{"compound": "NH₂ adsorbate on the clean (111) surface of rhodium", "system": "molecularly adsorbed at 1.01 per nm²", "method": "r2SCAN+rVV10", "remark": "this method missed its lab check", "E_ads (negative for stable adsorption) [eV]": -3.03}
{"compound": "InGaZnO₄ in a low-density amorphous state at 5.24 g/cm³", "system": "O atom (bonded to 2 In and 1 Ga; 3.69 Å from the defect) at interstitial H (charge -1; as a hydroxyl; nearest metals Zn at 2.5 Å, In at 2.5 Å, In at 2.6 Å, Zn at 2.6 Å and In at 3.6 Å)", "method": "LAK on r2SCAN geometries", "remark": "such values missed their lab check; a learned potential made the glass; metals trap two of the electrons, and in HSE06 such forms are almost never as stable as charge +1; includes a lasting rearrangement of the glass", "C_Q (e²qQ/h) of ¹⁷O [MHz]": 5.42}
{"compound": "amorphous InZnO_x (In/Zn = 1/5)", "system": "In atom (bonded to 5 O; 3.96 Å from the defect) at interstitial H (charge +1; as a hydroxyl; nearest metals Zn at 2.4 Å, Zn at 2.5 Å, Zn at 2.5 Å, Zn at 2.6 Å and Zn at 2.7 Å)", "method": "LAK on r2SCAN geometries", "remark": "such values missed their lab check, which had only other elements; a learned potential made the glass; includes a lasting rearrangement of the glass", "C_Q (e²qQ/h) of ¹¹⁵In [MHz]": -240}
{"compound": "alpha-quartz silica", "space_group": "P3₂21", "system": "Hᵢ, total magnetic moment 1 μB for q = 0 and 0 μB for q = -1", "method": "HISS + one-dimensional multiphonon theory with HSE06 coupling", "remark": "one charge is never the lowest (negative U); one vibration describes it poorly; from an extrapolated curve; other routes probably dominate; such values missed their lab check badly, and real capture can be far faster", "hole capture cross section by direct multiphonon emission at 300 K for the defect in charge state -1 [cm²]": 1.3e-22}
{"compound": "bare Ru(0001)", "system": "reaction Ru(PhEt)(Et-chd) → Ru(PhEt)* + Et-chd* (Ru(PhEt)(Et-chd) = (1-ethyl-1,4-cyclohexadiene)(ethylbenzene)ruthenium) at a full inhibitor layer of trimethoxy(propyl)silane (bound by Si(nPr)(OMe)3 → SiC6H15O3* + ½ H2; 1.9 per nm²), 1.57 nm² cell, gas at 10 Pa", "method": "transition-state theory on rev-vdW-DF2//r2SCAN+rVV10", "remark": "not checked against measurements; a by-product's leaving isn't counted; a higher saddle may lie on the way; a spectator ligand has slipped on or left its metal; from a constrained structure, not a true saddle; the inhibitors move aside, over an unknown barrier; the product can fall back, so it assumes a further step that takes 1 s; with estimated vibrations", "log10 of the net rate per site in s⁻¹ at 150 °C, for this reaction in the absence of competing ones": -27.3, "log10 of the net rate per site in s⁻¹ at 250 °C, for this reaction in the absence of competing ones": -22.1, "log10 of the net rate per site in s⁻¹ at 350 °C, for this reaction in the absence of competing ones": -18.8}
{"compound": "(133) twin in C54-TiSi₂", "system": "with a the shortest axis and c the longest", "method": "r2SCAN + Landauer transport", "remark": "this method missed its lab check on pure metals' clean boundaries", "specific resistance [fΩ m²]": 1.77, "average probability of electron reflection [%]": 52.4, "Landauer conductance divided by cross-sectional area [×10¹⁵ S/m²]": 0.2963}
{"compound": "stack of ZrO₂ (monoclinic, (010) orientation) between TiN(001) electrodes with its oxygen content raised by 5.5 atoms/nm²", "system": "N atom (bonded to 6 Ti at 2.10 to 2.20 Å; 2.9 Å from the defect's centre; 4.3 Å into the electrode from the electrode's outer plane) at O on N's site (4.3 Å into the electrode from the electrode's outer plane) in a stack", "method": "LAK ΔSCF on r2SCAN geometries", "remark": "atoms' shifts narrowly missed their lab check; one small model of the interface", "N 1s core-level shift relative to the same atom in the defect-free structure [eV]": -0.05}
{"compound": "monoclinic (P21/c) HfO2 with La on 6.25% of the cation sites and Nb on 6.25% of the cation sites", "system": "clamped to the polar phase's (001) plane at -2% biaxial strain, in its own lowest orientation, one quasi-random Hf28La2Nb2O64 cell", "method": "r2SCAN+rVV10", "effective coordination number of lanthanum": 6.6, "d_mean(La), bond length [Å]": 2.324, "effective coordination number of hafnium": 6.6, "d_mean(Hf), bond length [Å]": 2.110, "effective coordination number of niobium": 6.2, "d_mean(Nb), bond length [Å]": 2.023}
{"compound": "HfSiO₄ in non-crystalline form", "system": "reaction Hf-O + H2O → Hf-OH + H-O of one molecule with one Hf-O bond, scissile bond 2.01 Å, one site picked for a low-lying TS, Hf reaction center bound to 6 O, departing O bound to 1 Si and 1 Hf at 103° from the scissile bond", "method": "rev-vdW-DF2 on r2SCAN+rVV10 geometries", "remark": "not checked against measurements; a learned potential made the glass; other bonds change too; the search is unsure in glasses with a metal", "reactant complex energy with respect to the isolated molecule and the empty glass [eV]": -0.70}
{"compound": "Pt(111) with its terrace covered by 3.7 Cl per nm²", "system": "etch step *PtCl + *Cl → PtCl2(g) (the Pt is an adatom, and takes Cl from the terrace), in-plane supercell area: 1.07 nm2", "method": "RPBE//r2SCAN+rVV10", "remark": "not checked against measurements; a higher saddle may lie on the way; its electronic state is in doubt; the open-shell product is less sure; the saddle may be that of another motion", "effective activation energy E_a,eff (largest uphill climb from any state to a later one, desorption included) [eV]": 1.40}
{"compound": "am-In₂O₃", "system": "In atom (bonded to 6 O; 3.56 Å from the defect) at interstitial H (charge -1; as H on metal; nearest metals In at 1.8 Å, In at 2.0 Å, In at 3.1 Å, In at 3.4 Å and In at 3.4 Å)", "method": "LAK on r2SCAN geometries", "remark": "such values missed their lab check, which had only other elements; a learned potential made the glass; usually not the lowest form at this charge; includes a lasting rearrangement of the glass; the sign means little, as η is near 1", "C_Q (e²qQ/h) of ¹¹⁵In [MHz]": 134}
{"compound": "gas-phase reaction VCl3(OH) → VCl3 + OH", "method": "PBE0-D3(BJ)", "remark": "not checked against measurements", "bond-breaking enthalpy at 298 K [kJ/mol]": 340.0, "ΔS(298 K, 1 bar) for the reaction [J/(mol K)]": 148}
{"compound": "porous OSG low-k dielectric (SiCOH) with Si:CH3 = 3:2 (represented by Si₂₇C₁₈O₄₅H₅₄)", "system": "one CH4 molecule", "method": "transition-state theory on rev-vdW-DF2 on r2SCAN+rVV10 geometries", "remark": "not checked against measurements; the glass is a bond-switching model; uncertain by an order of magnitude or more; a real film may be far more permeable; in some cells a lower path may be missing, or the top is approximate, as no saddle converged, or one of the path's saddles is unconfirmed, so the barrier may be too low, or the gas only turns or shifts at the saddle, or what the saddle joins is unconfirmed", "log10 permeability in mol/(m s Pa) at 25 °C (dilute-gas limit, median of 5 cells)": -12.2, "log10 permeability in mol/(m s Pa) at 200 °C (dilute-gas limit, median of 5 cells)": -12.4, "log10 permeability in mol/(m s Pa) at 400 °C (dilute-gas limit, median of 5 cells)": -12.5}
{"compound": "wurtzite GaN", "space_group": "P63mc", "system": "Mn on Ga's site next to a vacancy of Ga, net spin 3 μB at charge -2 and 4 μB at charge -3", "method": "r²SCAN", "remark": "such values missed their lab check", "emission FWHM at 0 K for hole capture in charge state -3 [eV]": 0.34}
{"compound": "amorphous phase of In-Ga-Zn-O with 1:4:1 cation stoichiometry", "system": "O atom (bonded to 2 Ga and 2 Zn at 1.81 to 2.14 Å), defect-free, melt-quenched sample 1", "method": "r2SCAN with semicore states", "remark": "such values missed their lab check; a learned potential made the glass", "C_Q (e²qQ/h) of ¹⁷O [MHz]": 2.18}
{"compound": "heavily doped SiGe (F-43m) with 1.56% substitution of Si by B ([B] = 3.7×10²⁰ cm⁻³)", "system": "periodically doped ordered alloy, neutral impurities, r2SCAN cell parameters from before doping, excluding SOC", "method": "LAK on r2SCAN geometries", "remark": "not checked against measurements", "dopant-induced VB edge shift (host-core reference) [eV]": 0.044, "band-unfolding weight of the VBM state [%]": 99, "B character at the top of the valence band [%]": 1.1, "CBM shift upon doping, with host-core alignment [eV]": 0.032, "retained spectral weight at the conduction band minimum (CBM) [%]": 100, "B character of the CBM [%]": 0.3}
{"compound": "monoclinic HZO", "space_group": "Pc", "system": "C(O), polar orthorhombic phase, Hf and Zr in alternate (001) planes, charge +3, spin 1/2, on the O site with 2 Hf and 2 Zr at a mean 2.19 Å, about C1 symmetry, nucleus: C with 2 O at 1.38 to 1.39 Å, 1 Hf at 2.26 Å and 2 Zr at 2.32 to 2.74 Å, part of the defect and with the most spin", "method": "PBEsol on HSE06 geometries", "¹³C Fermi contact term a [MHz]": 51.3, "axial component b of the carbon-13 hyperfine tensor (A∥ = a + 2b) [MHz]": 55.3, "spin density integrated over the atom's Voronoi cell [electrons]": 0.505}
{"compound": "gas-phase reaction Zn(SiMe3)Cl → ZnCl + SiMe3", "method": "a collision-limit estimate on PBE0-D3(BJ)", "remark": "not checked against measurements", "log10 of an upper bound on the high-pressure rate constant in s⁻¹ at 200 °C": -13.4, "log10 of an upper bound on the high-pressure rate constant in s⁻¹ at 300 °C": -7.9, "log10 of an upper bound on the high-pressure rate constant in s⁻¹ at 400 °C": -4.0}
{"compound": "reaction Ni(dmap)* → Ni(CH3N(CH3)CH2C(CH3)O)* + H* on Ni/Si-terminated NiSi(111)", "system": "dmap: 1-dimethylamino-2-propoxide", "method": "RPBE//rev-vdW-DF2", "remark": "this method puts whole depositions too far uphill", "surface reaction energy ΔE, each adsorbate in its own cell [eV]": 0.54}
{"compound": "adsorbed H atom on Co/Si-terminated CoSi(100) in the presence of preadsorbed Si (12.8 atoms nm⁻²)", "system": "periodic surface cell of 1.56 square nanometres", "method": "optB88-vdW//rev-vdW-DF2", "remark": "the same calculation in rev-vdW-DF2 missed its lab check on clean surfaces; the clean surface's cell may differ in width", "E_ads − E_ads(clean surface), positive if weaker [eV]": -0.43}
{"compound": "XeF₂ adsorbate on hydroxylated hexagonal wurtzite ZnO(101̄0) with surface densities of 3.0 nm⁻² terminal OH, 3.0 nm⁻² bridging OH and 3.0 nm⁻² H₂O", "system": "molecularly adsorbed at 0.75 per nm²", "method": "RPBE-D3//r2SCAN+rVV10", "remark": "not checked against measurements; at best metastable, as a reacted form is lower in r2SCAN+rVV10", "E_ads (negative for stable adsorption) [eV]": -0.36}
{"compound": "H-covered Si(110) surface, apart from the reacting sites", "system": "reaction Ge2H6(g) → GeH3* + GeH3* (dissociative adsorption; GeH3 goes to the Si atom and GeH3 to the Ge atom) at two bonded surface atoms (bare Si and bare Ge), 1.25 nm² simulation cell", "method": "HSE06-D3(BJ)//r2SCAN+rVV10 with a ωB97M-V cluster correction", "remark": "not checked against measurements", "pre-reaction adsorption energy, negative when bound [eV]": -0.59}
{"compound": "Ge–Sn oxidation reaction between HO₂⁻ and the GeH₂(OH)–SnH₃ molecular cluster model of GeSn in aqueous solution", "system": "3 additional explicit water molecules, 1 M etchant, single-step oxidation", "method": "B3LYP-D4/C-PCM", "remark": "this method missed its lab check", "free energy rise between the two structures that determine the ωB97M-V barrier (25 °C) [kJ/mol]": 59.7}
{"compound": "exchange reaction AlH(CH₃)₂(g) + AlI₃(g) → AlH(CH₃)I(g) + Al(CH₃)I₂(g)", "method": "PW6B95-D3(BJ)//ωB97X-D3(BJ)", "remark": "not checked against measurements", "enthalpy of reaction at 298 K [kJ/mol]": -23.5}